{"formula": "2H-CuAlO2", "sg": "P63/mmc", "case": "(11-20) surface, 7.2 Å film", "xc": "PBEsol", "ionization potential [eV]": 4.82}
{"formula": "In4NP2As", "sg": "R3m", "case": "(11-20) surface, 6.1 Å film", "xc": "RPBE", "ionization potential [eV]": 4.76}
{"formula": "Au6Cs4S5", "sg": "P31m", "case": "neutral S monovacancy (3-fold site), supercell size: 30 atoms, reference: pure elements", "xc": "PBEsol", "formation energy [eV]": 1.57}
{"formula": "Zn2SiGeN4", "sg": "P2_1", "xc": "PBE", "volume [Å³ per atom]": 11.7}
{"formula": "MoWS4", "sg": "Cm", "case": "ultrathin sheet, 1L nanosheet", "xc": "vdW-DF-cx", "remark": "doubtful: it includes the strain energy of another functional's geometry", "formation energy [eV per atom]": -1.00}
{"formula": "InN", "case": "Ge at the In position, site fraction 1/18", "xc": "PBEsol", "substitution energy [eV]": -0.38}
{"formula": "InGa3B2P6", "sg": "P3m1", "case": "neutral P vacancy (site 1 of 6), 36-atom cell, from the pure elements", "xc": "LDA", "remark": "doubtful: it includes the strain energy of another functional's geometry", "formation energy [eV]": 2.76}
{"formula": "Ag3ClBr2", "sg": "P-3m1", "case": "Zn at the Ag position (next to 3 Br and 3 Cl), site fraction 1/12", "xc": "PBE", "lattice constant a [Å]": 4.084, "lattice constant c [Å]": 9.925, "mean distance from the doped site to its 6 nearest neighbours [Å]": 2.757, "change in volume per atom [%]": -0.271}